Simulation summary

At the hybrid DFT (HSE06) level, fluorine in an interstitial position next to chlorine on the oxygen site in monoclinic zirconium(IV) oxide (remark: the host may rearrange around F_i(0); F_i can rearrange into a lower defect) shows an Eb (neutral defects, positive = bound) of 4.38 eV.

According to r²SCAN with HSE06 band edges, a gold vacancy in SnAu₃P₇ (space group P2₁/m) (2e site (0.07, 0.25, 0.32)) has a (1-/0) acceptor level above the valence band of 0.02 eV and a (1-/0) acceptor level below the conduction band of 0.46 eV.

According to r²SCAN with HSE06 band edges, chromium on the copper site in CuYS₂ (space group Pnma) has a (1+/2+) double donor level above the valence band of 0.42 eV, a (1+/2+) double donor level below the conduction band of 2.25 eV, a (0/1+) donor level above the valence band of 1.06 eV, a (0/1+) donor level below the conduction band of 1.61 eV, a (1-/0) acceptor level above the valence band of 2.65 eV and a (1-/0) acceptor level below the conduction band of 0.02 eV.

At the DFT (r2SCAN) level, RhGaO₃ (01-12) (space group R-3) (terminated by 2 O, with Ga beneath, from the bulk band edges) shows a conduction band minimum below the vacuum level of 3.69 eV.

According to r²SCAN+rVV10, AlBiBa₂S₅ (100) (space group Pnma) (S-terminated, with Bi beneath) has a specific surface energy of 0.54 J/m².

At the r²SCAN+rVV10 with HSE06 band edges level, antisite sulfur on the tungsten sublattice in tungsten(IV) sulfide (WS₂) (space group P-6m2) (Wyckoff position 2h (1/3, 2/3, 0.32), at the chemical potential limit that most favours the defect) (remark: further charges may be stable) shows a defect formation energy E^f for a mid-gap Fermi level of 3.48 eV.

At the r²SCAN with HSE06 band edges level, N on O's site in B-Nb2O5 (space group C2/c) (site 8f at 0.11 0.45 0.97, in the growth that favours it most) shows a defect formation energy ΔHD,q (q = +3, EF = EV) of -3.38 eV, a defect formation energy ΔHD,q (q = +2, EF = EV) of -1.50 eV, a defect formation energy ΔHD,q (q = 0, EF = EV) of 3.09 eV and a defect formation energy ΔHD,q (q = -1, EF = EV) of 4.90 eV.

At the DFT (r2SCAN) level, dilute-limit Ni incorporation in AlB2-type scandium diboride (remark: it replaces Sc; with a chemical potential of -2.66 eV for the replaced atom) shows a ΔH_sol (elemental solute reference) of 0.59 eV.

At the DFT (r2SCAN) level, a randomly mixed alloy of MgAlRhO₄ (space group Fd-3m) shows a ΔE_mix of -4.5 meV/atom, a regular-solution interaction parameter of -0.063 eV per shared site, a ρ of 5.04 g/cc and a volume expansion relative to Vegard's rule of 0.0 %.

According to PBE0, an oxygen vacancy next to carbon on the silicon site in alpha-quartz silicon(IV) oxide (space group P3₂21) (remark: C_Si–v_O(+2) may not be converged; C_Si–v_O(0) may not be converged; C_Si–v_O(0) has rearranged away from the named sites) has a (0/2+) transition level above the valence band of 4.17 eV.

According to r²SCAN with HSE06 band edges, silicon on the gallium site in NbGaSr₂O₆ (space group I4/m) (remark: further charges may be stable) has a number of unpaired electrons in the +1 charge state of 0.00 and a number of unpaired electrons in the 0 charge state of 1.

At the DFT (r2SCAN) level, Ta₂Mg₂O₇ (100) (space group P-1) (Mg-terminated, with O beneath) shows a mean tensile surface stress (τ11 + τ22)/2 of -0.4 N/m.

According to DFT (r2SCAN), the (110) surface of C15 LaPt2 (space group Fd-3m) (ending in LaPt over Pt) has a work function φ of 2.61 eV.

According to DFT (r2SCAN), Ga₂Au₂ZrSc (10-11) (space group P-6m2) (Au-terminated, with Ga beneath) has a work function φ of 3.90 eV.

According to DFT (r2SCAN), dilute-limit La incorporation in Pd₂CeSi₂ (space group I4/mmm) (remark: it replaces Ce; with a chemical potential of -2.6 eV for the replaced atom) has a ΔH_sol (elemental solute reference) of -2.66 eV.

At the r²SCAN with HSE06 band edges level, a cadmium vacancy in ordered Mg₀.₅Cd₀.₅O (space group R-3m) shows a number of unpaired electrons in the +2 charge state of 0.00, a number of unpaired electrons in the -1 charge state of 1 and a number of unpaired electrons in the -2 charge state of 0.00.